Simulation summary

PBEsol run on tetragonal Al₂Y (I4/mmm) finished: crystallographic density D_x = 3.853 g/cm^3, mean nearest-neighbour distance = 2.877 Å, unit cell dimension a = 3.319 Å, c = 11.18 Å, mean Al-site bond distance (CN = 12) = 3.068 Å; vs experiment: Al2Y (Fd-3m): density 3.933 g/cm³ (X-ray density)
SevenNet-l3i5 (machine-learned potential) run on trigonal In₃Ga₃As₂Sb₄ (P3m1) finished: Voigt–Reuss–Hill shear modulus = 16.37 GPa, E_VRH = 42.73 GPa, stiffness matrix element C11 = 59.41 GPa, stiffness matrix element C12 = 25.67 GPa, stiffness matrix element C13 = 23.13 GPa, stiffness matrix element C33 = 67.05 GPa
r2SCAN+SOC run on Mo3Al (Immm) finished: average DOS within approximately ±0.2 eV of the Fermi level = 0.706 states/eV per atom, mean magnitude of the group velocity on the Fermi surface = 3.862 10⁵ m/s
PBEsol run on rhombohedral MgHfF₆ (R3̄) finished: m_e* = 0.61 m0
PET-OMAD-S (machine-learned potential) run on rhombohedral Ca₂AuN (R3m) finished: bulk modulus = 59 GPa
PET-OMat-S (machine-learned potential) run on tetragonal ScTaTiFe₃ (I4/mmm) finished: Voigt–Reuss–Hill shear modulus = 85.19 GPa, E_VRH = 218.6 GPa, highest Γ-point phonon frequency of the simulation cell = 325.5 cm-1, ΔH_mix relative to ScTi₂Fe₃ (P4/mmm) and ScTa₂Fe₃ (P4/mmm) = -21.83 meV atom⁻¹, Poisson's ratio from the Hill-averaged bulk and shear moduli = 0.283, speed of sound (longitudinal, polycrystalline) = 5.692 km s⁻¹
r²SCAN run on hexagonal WPtCu (P6̄m2) finished: E_f = -0.05 eV atom⁻¹
PET-OMat-S+D3(BJ) (machine-learned potential) run on triclinic CsSiS₃ (P1̄) finished: bulk modulus = 27 GPa
HLE16 run on orthorhombic ordered Zn₀.₂₅Cd₀.₇₅S₀.₅Te₀.₅ (Fmm2) finished: mean high-frequency relative permittivity = 5.342, direction-averaged n(0) = 2.311
PET-OMat-S (machine-learned potential) run on LiCuIn2Te4 (I-42m) finished: Voigt–Reuss–Hill shear modulus = 14.88 GPa, E_VRH = 38.69 GPa, stiffness matrix element C11 = 45.66 GPa, stiffness matrix element C12 = 26.78 GPa, stiffness matrix element C13 = 25.67 GPa, stiffness matrix element C33 = 43.28 GPa
PBEsol run on monoclinic Ga₃In₂Bi₃Sb₂ (C2) finished: average DOS within approximately ±0.4 eV of the Fermi level = 0.083 states/eV per atom, highest Γ-point phonon frequency of the simulation cell = 202.2 cm-1
vdW-DF-C09 run on tetragonal Y₄Au₃Li (P4/mmm), -2.4% biaxial strain in the (001) plane finished: average DOS within approximately ±0.2 eV of the Fermi level = 0.703 states/eV per atom, E_strain = 9.572 meV atom⁻¹, mean in-plane normal stress in the tension-positive convention = -2.634 GPa
rigid-ion Morse (force field) run on monoclinic ordered Sr₂Sn₀.₅Ge₀.₅O₄ (C2/m) finished: bulk modulus = 121 GPa
LDA run on monoclinic GeSi₅ (P2/m) finished: calculated band gap = 0.38 eV
LDA run on tetragonal Ga₄NP₂Sb (P4̄m2) (remark: without LO-TO splitting) finished: maximum zone-center phonon frequency (no LO-TO splitting) = 444 cm-1
HISS run on A15 Ta₃Pt finished: bulk modulus = 253 GPa
PBEsol run on C49-TiSi₂ finished: electron-phonon coupling constant λ = 0.188, mean free path l_e of conduction electrons at 300 K = 14.09 nm
PET-MAD-S 1.6 (machine-learned potential) run on orthorhombic ordered YSc₀.₅In₀.₅N₂ (Pmmm) finished: E_f = -1.50 eV atom⁻¹
r²SCAN run on tetragonal BaSiClF₅ (I4mm) (remark: doubtful: the cell and its end members may not have kept one structure) finished: ΔH_mix relative to BaSiF₆ (Fm3̄m) and BaSiCl₆ (Fm3̄m) = -16.72 meV atom⁻¹
PBEsol run on orthorhombic YNiAl₂ (Cmcm) finished: E_f = -0.66 eV atom⁻¹
HSE06 run on wolframite-type NiMoO4 (P2/c), -2% biaxial strain in the (010) plane (remark: not the ground state) finished: unit cell dimension a = 4.512 Å, b-axis length = 5.803 Å, c = 4.752 Å, crystallographic density D_x = 5.837 g/cm^3, mean nearest-neighbour distance = 1.835 Å, shortest Ni nearest-neighbour distance = 1.997 Å
r²SCAN run on monoclinic Au₃CuAg₂ (C2/m), +3% uniaxial strain along [010] finished: frequency of the lowest Γ-point optical mode (negative values denote imaginary frequencies) = 58.96 cm-1
optB88-vdW run on tetragonal Hf₂ZrRh (P4/mmm), -1.6% uniaxial strain along [110] finished: cell volume per atom = 19.7 Å3/atom
PET-OMAD-S (machine-learned potential) run on monoclinic Cs₂BaCd₂Se₄ (C2/m), +3.6% uniaxial strain along [100] finished: E_strain = 5.046 meV atom⁻¹, uniaxial stress (tension positive) = 1.258 GPa
r²SCAN run on tetragonal ordered Hf₀.₅Zr₀.₅MoSi (I4mm) finished: E_f = -0.65 eV atom⁻¹
HSE06 run on tetragonal ordered Ga₀.₂Sc₀.₈N (I4̄) finished: crystallographic density D_x = 3.855 g/cm^3, mean nearest-neighbour distance = 2.041 Å, unit cell dimension a = 7.579 Å, c = 4.793 Å, mean interatomic distance between scandium and its 4 nearest neighbouring atoms = 2.097 Å
PBEsol run on WAl (Pm-3m) finished: cell volume per atom = 14.9 Å3/atom
r2SCAN+rVV10 run on tetragonal Ti₃MoCuNi (I4/mmm), -1% biaxial strain in the (110) plane finished: average DOS within approximately ±0.4 eV of the Fermi level = 1.028 states/eV per atom, E_strain = 1.778 meV atom⁻¹, mean in-plane normal stress in the tension-positive convention = -1.929 GPa
HSE03 run on Cd5SSe4 (I-4m2) finished: calculated band gap = 1.41 eV
PBEsol run on Ti2Nb (Cmcm) finished: cell volume per atom = 17.0 Å3/atom
r2SCAN+D4 run on monoclinic CuAlSeS (Pm) finished: highest Γ-point phonon frequency of the simulation cell = 491.4 cm-1, ΔH_mix relative to CuAlSe₂ (P42/m) and CuAlS₂ (P42/m) = 0.664 meV atom⁻¹
r2SCANh run on monoclinic Ti₂N₂O (C2/m) finished: calculated band gap = 1.51 eV